Compound & Space group & Case & Theory & Result \\
\hline
MoAl4 & #8 & Bi on the Al site (site 1 of 7), doped with 4.17% bismuth & optPBE-vdW & D(E) averaged from about 0.4 eV below to about 0.4 eV above E_F 0.221 states/eV per atom \\
CoNiCu2 & #187 & Zn on the Cu site (next to 6 Cu and 6 Ni), doped with 25% zinc & r2SCAN+rVV10 & D(E) averaged from about 0.4 eV below to about 0.4 eV above E_F 0.631 states/eV per atom; spin polarization near the Fermi level -37.75 %; total spin magnetic moment of the cell 4.293 μB; highest spin magnetic moment among all atomic sites 1.956 μB \\
Hf5Ga2N3 & #166 & neutral vacancy on the Ga sublattice, cell size N_atoms = 40 & PBEsol & D(E) averaged from about 0.4 eV below to about 0.4 eV above E_F 0.424 states/eV per atom \\
PdIr2Si2 & #12 & - & PBEsol & D(E) averaged from about 0.4 eV below to about 0.4 eV above E_F 0.448 states/eV per atom \\
hexagonal pentatitanium trisilicide & - & Cu on the Si site, doped with 8.33% copper & HSE06 & D(E) averaged from about 0.4 eV below to about 0.4 eV above E_F 0.433 states/eV per atom \\
TaVMn2Ir2Al2 & #115 & neutral antisite Al on the Mn sublattice, cell size N_atoms = 32 & SCAN & D(E) averaged from about 0.4 eV below to about 0.4 eV above E_F 0.489 states/eV per atom \\
Co6BGe2 & #189 & Zn on the Ge site, substituted fraction x = 1/6 & r²SCAN & D(E) averaged from about 0.4 eV below to about 0.4 eV above E_F 0.743 states/eV per atom; spin polarization near the Fermi level -70.93 %; total spin magnetic moment of the cell 23.92 μB; highest spin magnetic moment among all atomic sites 1.578 μB \\
Ca6FeN5 & #193 & neutral F at an interstitial site, cell size N_atoms = 24 & PBEsol & D(E) averaged from about 0.4 eV below to about 0.4 eV above E_F 0.305 states/eV per atom; spin polarization near the Fermi level 9.33 %; total spin magnetic moment of the cell 4.973 μB; highest spin magnetic moment among all atomic sites 1.840 μB \\
Sc8CuC4 & #2 & Hf on the Sc site (site 1 of 2), substituted fraction x = 1/16 & r²SCAN & D(E) averaged from about 0.4 eV below to about 0.4 eV above E_F 0.733 states/eV per atom \\
Cu2ReCo3Si3 & #38 & - & r²SCAN & D(E) averaged from about 0.4 eV below to about 0.4 eV above E_F 0.564 states/eV per atom \\
Ag5ZnP & #123 & - & HSE06 & D(E) averaged from about 0.4 eV below to about 0.4 eV above E_F 0.235 states/eV per atom \\
Hf2ZrCo2Si3 & #63 & - & HSE12 & D(E) averaged from about 0.4 eV below to about 0.4 eV above E_F 0.406 states/eV per atom \\
ordered Sn1.5Si0.5C & #1 & - & PBEsol & D(E) averaged from about 0.4 eV below to about 0.4 eV above E_F 0.205 states/eV per atom \\
Mg2YAu2 & #139 & Ag on the Au site, substituted fraction x = 1/10 & r²SCAN & D(E) averaged from about 0.4 eV below to about 0.4 eV above E_F 0.507 states/eV per atom \\
Ba3Cu2O6 & I4/mmm & - & vdW-DF-cx & D(E) averaged from about 0.4 eV below to about 0.4 eV above E_F 0.742 states/eV per atom \\
Sc3Zn7Ga2 & #12 & - & PBEsol & D(E) averaged from about 0.4 eV below to about 0.4 eV above E_F 0.620 states/eV per atom \\